First-principles data

gas-phase dissociation GaH2(NEtMe)⁻ → GaH2 + NEtMe⁻ by ωB97M-V//ωB97X-D3(BJ) (remark: not checked against measurements; the ion is at best metastable) => 0 K dissociation energy 2.76 eV